At the LDA on PBEsol geometries level, randomly distributed O interstitials in AlRu (#221) (N_defects/N_sites = 2.8/100) shows a DOS at E_F of 0.75 states/(eV atom). At the r2SCAN level, an unsupported Ø 0.45 nm nanowire with [111] axial orientation, made of Al (#225) (7 atoms/cell) shows a DOS at E_F of 0.207 states/(eV atom). At the LDA on PBEsol geometries level, a random distribution of Si on the Mo sublattice of Mo2N (#141) (concentration 9% on the molybdenum sublattice, 6.2 per 100 sites overall) (remark: the perfect host distorts too; even the perfect host changes shape in PBEsol, so it may not keep this structure; a cell changed shape, which a film might not allow) shows a DOS at E_F of 0.53 states/(eV atom). At the r2SCAN on PBEsol geometries level, a random distribution of rhodium vacancies in Rh2Si (#62) (concentration 9% on the rhodium sublattice, 6.2 per 100 sites overall) (remark: the perfect host distorts too) shows a DOS at E_F of 0.60 states/(eV atom). According to r2SCAN, a freestanding 0.48-nm-thick (0001)-oriented thin film of MoP (#187) (3 atomic planes thick, molybdenum outermost on each side) has a DOS at E_F of 0.824 states/(eV atom). According to PBEsol on rescaled r2SCAN geometries, an unsupported Ø 1.04 nm nanowire with [110] axial orientation, made of W (#229) (24 atoms/cell) has a DOS at E_F of 0.816 states/(eV atom). According to PBEsol on rescaled r2SCAN geometries, a freestanding 0.38-nm-thick (110)-oriented thin film of NiSi2 (#225) (2 monolayers) has a DOS at E_F of 0.347 states/(eV atom). According to r2SCAN, a freestanding 1.07-nm-thick (001)-oriented thin film of TiSi2 (#70) (slab of 5 atomic planes plus an ordered array of 5.1 nitrogen adatoms per nm² on the upper face, indexed with a shortest and c longest) has a DOS at E_F per conductor atom of 0.427 states/(eV atom). According to r2SCAN on PBEsol geometries, a-W72Si18N10 (prepared by the melt-quenching technique) (remark: a learned potential made the glass) has a DOS at E_F of 0.53 states/(eV atom). At the r2SCAN on PBEsol geometries level, randomly placed N vacancies in Ta2N (P-3m1) (3.0 per 100 lattice sites, or 9% of the N sites) shows a DOS at E_F of 0.43 states/(eV atom). At the PBEsol level, anti-site disordering in NbSi2 (#180) (degree of long-range order η = 0.76, 1 for perfect order, 0 for a random alloy) shows a DOS at E_F of 0.38 states/(eV atom) and an energy per atom relative to the perfect crystal of 0.243 eV per atom. According to r2SCAN, a freestanding 1.71-nm-thick (0001)-oriented thin film of Ru (#194) (slab of 8 atomic layers, ordered F adlayer (7.9 atoms/nm²) on the top surface) has a DOS at E_F per conductor atom of 0.897 states/(eV atom).